Fd-3m ZrW2(111) on R-3m MgB9N(0001) by r²SCAN+rVV10 (remark: this method failed a lab check: work of separation) -> work of separation 5.87 J/m²